Calculated properties

1. Fd-3m diamond doped to a level of 5.5×10²¹/cm³ by replacing 3.12% of its C with In, periodic array of neutral dopants, at the undoped r2SCAN lattice, no spin-orbit coupling: HSE06 on r2SCAN geometries (remark: not checked against measurements; its carriers are neither clearly free nor bound; the valence band edge is ill-defined) computed mean energy of the lowest dopant-induced gap band relative to the valence-band maximum 0.41 eV, computed bottom of the lowest-lying impurity band within the bandgap, relative to the VBM 0.06 eV, computed upper edge of the lowest in-gap impurity band above the VBM 1.66 eV, electron filling of the lowest impurity band in the bandgap 96 %, In contribution to the lowest impurity band within the band gap 27 %, percentage of the lowest in-gap impurity band on the neighbors of In 38 %